DFT results

Compound & Space group & System & Functional & Remark & Result \\
\hline
Pt$_{3}$MnLa$_{2}$As$_{4}$ & No. 115 & without spin polarization & SCAN+rVV10 & - & density of states within about 0.4 eV of the Fermi level 0.462 states/eV per atom; energy relative to the ferromagnetic start 1271 meV per Mn atom \\
BiSnAu & No. 216 & - & DFT-LDA & doubtful: it includes the strain energy of another functional's geometry & energy relative to the I4mm structure -62.69 meV/atom \\
Al$_{4}$InN$_{2}$P$_{3}$ & No. 160 & (0001)-plane biaxial strain: +1% & SevenNet-0+D3(BJ) (machine-learned potential) & - & energy relative to the unstrained cell 1.765 meV/atom; mean in-plane stress, positive in tension 1.655 GPa \\
MnFe2MgN & P4/mmm & -1% biaxial strain in the (001) plane & LDA+SOC & - & net moment 0.57 μB/atom \\
cubic UPdCu$_4$ & F$\bar{4}$3m & - & hybrid DFT (HSE06) & - & energy of formation -0.06 eV/atom \\
ZnNiRhTa & No. 119 & - & RPA@r2SCAN & - & energy of formation -0.41 eV/atom \\
Pt$_{6}$Sr$_{2}$Si & No. 12 & - & PET-OMat-S (machine-learned potential) & - & lowest optical phonon at the zone centre (negative if imaginary) 51.75 cm⁻¹ \\
arsenic pentachloride (AsCl$_{5}$) & No. 12 & - & HSE06+D3 & - & lattice constant a 16.45 Å; lattice constant b 7.910 Å; lattice constant c 9.388 Å; density 2.450 g/cm³; mean distance to the nearest neighbour 2.193 Å; β of the conventional cell 122.9 ° \\